{"formula": "amorphous In-Ga-Zn oxide (In:Ga:Zn = 3:1:1)", "case": "O atom (bonded to 2 In and 1 Ga; 3.15 Å from the defect) at interstitial H (charge -1; as a hydroxyl; nearest metals Ga at 2.4 Å, In at 2.5 Å, In at 2.6 Å, Ga at 2.9 Å and In at 3.1 Å)", "xc": "HSE06 on r²SCAN geometries", "remark": "such values missed their lab check; a learned potential made the glass; it may ionize in a larger cell; metals trap two of the electrons, and in HSE06 such forms are almost never as stable as charge +1; includes a lasting rearrangement of the glass", "¹⁷O NMR quadrupolar coupling parameter C_Q [MHz]": 4.05}
{"formula": "ordered Mg0.5Zn0.5O", "sg": "Pmc21", "case": "substitutional lead impurity at the zinc site, an ordered alloy", "xc": "DD-RSH-CAM", "PL FWHM (300 K, electron capture, initial charge +2) [eV]": 0.70}
{"formula": "(-111) facet of monoclinic HfO2 hydroxylated to 2.3 terminal and 2.3 bridging OH sites per nm²", "case": "band of the O-H stretch of hydrogen-bonded OH bonded to Hf and In (one mode per cell) at the reacting site after the step O-H* + InMe3 → O-InMe2* + CH4, 1.3 nm² cell", "xc": "r²SCAN+rVV10", "remark": "noisy force constants; the product may have lower forms", "Cartesian interatomic force constant along the bond [eV/Å²]": 47.4}
{"formula": "F⁻-induced Si–N bond scission in Si(NH2)3-NH2 (a cluster representing silicon nitride) in water", "case": "no further explicit waters, etchant at 1 mol/L, associative path", "xc": "ωB97M-V/SMD//B3LYP-D4", "remark": "this method missed its lab check; with so few waters the separated reactants lie too high, so the etchant seems too reactive", "complexation free energy at 25 °C (reactant complex minus separated reactants) [kJ/mol]": 7.2, "free energy of the Si–F bond-forming transition state TS1 relative to the isolated reactants at 25 °C [kJ/mol]": 30.5, "Gibbs free energy of the intermediate (adduct) relative to the separated reactants at 25 °C [kJ/mol]": 7.7, "ΔG of TS2 vs. separated reactants (Si–N cleavage, 25 °C) [kJ/mol]": 103.7, "Gibbs energy ΔG of the post-reactive complex relative to the reactants at infinite separation (25 °C) [kJ/mol]": 46.4}
{"formula": "B2H6 adsorbed on bare θ-TaN(0001), ending in Ta", "case": "coverage 1.12 per nm², reacted: split into BH (on Ta), 3 × H (on Ta) and BH2 (on Ta), 5 B-H bonds opened", "xc": "r²SCAN+rVV10", "remark": "the surface is metastable, as it has a lower form", "net Bader charge on the adsorbate's original atoms [e]": -3.15, "ΔΦ_ads [eV]": -0.29}
{"formula": "freestanding (100)-oriented Hf0.5Zr0.5O2 thin film 6 cation layers thick, cut from the ferroelectric orthorhombic Pca2_1 phase", "case": "polar axis c, Hf and Zr in alternate planes, 1×2 cell, bare, doped with 2 Dy for Hf and 1 O vacancy per 51 Å² cell, dopants in the outermost cation layer at the face with the lower vacuum level before doping", "xc": "PBEsol on r²SCAN+rVV10 geometries", "remark": "the same calculation in r2SCAN+rVV10 missed its lab check; the doped film is only metastable; the doped film is only metastable with the dopants in the middle; includes a rearrangement of a face with the dopants in the middle", "Dy segregation energy relative to the film center, negative when favorable [eV per Dy]": -0.408}
{"formula": "an extra Ru atom in amorphous La2Hf2O7", "case": "mean over cells' lowest sites", "xc": "r²SCAN+rVV10 on r²SCAN geometries", "remark": "not checked against measurements; a learned potential made the glass", "charge-state transition level (+4/+2) referenced to the VBM [eV]": 1.40, "charge-state transition level (+2/+1) referenced to the VBM [eV]": 2.01, "charge-state transition level (+1/0) referenced to the VBM [eV]": 2.29, "charge-state transition level (0/−1) referenced to the VBM [eV]": 3.24}
{"formula": "amorphous CaMgSi2O6", "case": "one triplet O2 molecule, at one cell's bottleneck, in a ring of 2 Ca, 4 Si and 6 O atoms, centred 1.47 Å from the nearest atom of the undisturbed glass, closest contact O to O 2.34 Å", "xc": "PBE0-D3(BJ) on r²SCAN+rVV10 geometries", "remark": "not checked against measurements; a learned potential made the glass; bonds of the glass change; the search can miss sites where the gas takes an electron or reacts", "activation energy for permeation, from the gas phase to the top of the easiest path through the glass [eV]": 1.87, "activation energy for diffusion, from the most stable site to the top of the easiest path through the glass [eV]": 1.37}